Compound, Symmetry, Case, Functional, Formation energy with Fermi level in mid gap [eV]
Si5O(PO4)6, R-3, "interstitial Si, in the growth that favours it most", r2SCAN with HSE06 band edges, 6.37